First-principles data

When NaCs2SbO4 (space group I-4, tetragonal) (at 1.5 GPa) is calculated with HSE06+BSE, the binding energy Eb of the lowest-energy direct exciton is 1.363 eV, the energy of the lowest optically active exciton is 3.861 eV and the 589 nm refractive index with excitonic contributions included is 1.854.
We ran PET-OMat-S (machine-learned potential) on Pt2Cu3Ti5 (space group P3m1, trigonal) and found that its ΔHf is -0.1 eV per atom.
We ran r²SCAN on Ba2CoAuN (space group P4/mmm) (-0.5% biaxial strain in the (001) plane) and found that its N(E) within ~0.2 eV of EF is 0.442 states/eV per atom, its E(ε) − E(0) is 0.625 meV/atom and its avg. in-plane stress (+ = tension) is -0.699 GPa.
We ran rev-vdW-DF2 on Li2TeBr6 (space group R-3, rhombohedral) (remark: without LO-TO splitting) and found that its highest Γ-point phonon frequency is 264 cm⁻¹.